Q: What does DFT-r2SCAN give for the hafnium zirconium vanadium germanide HfZrV2Ge2 [I4mm, no. 107] (on the lattice of HfZrNb2Ge2)?
A: The lowest q = 0 optical phonon frequency ν_opt (minus sign if imaginary) is 100.4 cm^-1.

Q: What does DFT-r2SCAN give for SnGe5Si2 [Amm2, no. 38]?
A: The lowest q = 0 optical phonon frequency ν_opt (minus sign if imaginary) is 52.35 cm^-1.

Task: estimate the DFT-HSE06 result for Pb4SSe2Te [R3m].
Answer: lowest q = 0 optical phonon frequency ν_opt (minus sign if imaginary) 15.73 cm^-1

Task: estimate the DFT-r2SCAN result for the lead magnesium tin telluride Pb3MgSnTe5 [R3m, no. 160].
Answer: lowest q = 0 optical phonon frequency ν_opt (minus sign if imaginary) 30.56 cm^-1

Q: What does PET-OMAD-S (machine-learned potential) give for the zirconium titanium platinum silicide ZrTiPt2Si2 [P-4m2, no. 115] (-1.5% biaxial strain in the (001) plane)?
A: The lowest q = 0 optical phonon frequency ν_opt (minus sign if imaginary) is 99.04 cm^-1.

Task: estimate the DFT-PBEsol result for TiV2N [P4/nmm].
Answer: lowest q = 0 optical phonon frequency ν_opt (minus sign if imaginary) 118.8 cm^-1

Q: What does DFT-PBEsol give for magnesium indium selenide (MgIn2Se4) [I-42m, no. 121]?
A: The lowest q = 0 optical phonon frequency ν_opt (minus sign if imaginary) is 62.53 cm^-1, the mean phonon thermal conductivity κph at a temperature of 300 K is 4.524 W/mK, the basal-plane (⊥ c) lattice thermal conductivity at T = 300 K is 5.061 W/mK, the lattice contribution to the c-axis thermal conductivity at 300 K is 3.448 W/mK and the average lattice thermal conductivity of the isotopically pure crystal at 300 K is 4.592 W/mK.

Q: What does DFT-r2SCAN give for La2AgMg intermetallic [Amm2, no. 38] (on the lattice of Sr2AgMg)?
A: The lowest q = 0 optical phonon frequency ν_opt (minus sign if imaginary) is 41.64 cm^-1.

Task: estimate the DFT-PBEsol result for Ta2Co2Ir3Rh intermetallic [Fmmm, no. 69].
Answer: lowest q = 0 optical phonon frequency ν_opt (minus sign if imaginary) 68.37 cm^-1

Task: estimate the PET-MAD-S 1.6 (machine-learned potential) result for Ta2Nb2CN [P-3m1, no. 164].
Answer: lowest q = 0 optical phonon frequency ν_opt (minus sign if imaginary) 45.07 cm^-1

Task: estimate the rVV10 result for TiMoSSe3 [P3m1, no. 156] (-0.8% biaxial strain in the (0001) plane).
Answer: lowest q = 0 optical phonon frequency ν_opt (minus sign if imaginary) 23.00 cm^-1

Task: estimate the DFT-PBEsol result for the magnesium cadmium zinc selenide MgCd2Zn2Se5 [R3m, no. 160].
Answer: lowest q = 0 optical phonon frequency ν_opt (minus sign if imaginary) 26.33 cm^-1

Task: estimate the DFT-PBEsol result for HfTiGe2Te2 [P4mm, no. 99].
Answer: lowest q = 0 optical phonon frequency ν_opt (minus sign if imaginary) 97.59 cm^-1

Q: What does DFT-PBEsol give for Zr5Ru3 [P4/mmm] (-0.75% uniaxial strain along [110])?
A: The lowest q = 0 optical phonon frequency ν_opt (minus sign if imaginary) is 62.17 cm^-1.

Task: estimate the DFT-HSE06 result for SrCuPb intermetallic [I41md, no. 109] (on the lattice of SrCuGe).
Answer: lowest q = 0 optical phonon frequency ν_opt (minus sign if imaginary) 52.70 cm^-1

Task: estimate the rVV10 result for Ti3S4Te2 [P3m1].
Answer: lowest q = 0 optical phonon frequency ν_opt (minus sign if imaginary) 21.79 cm^-1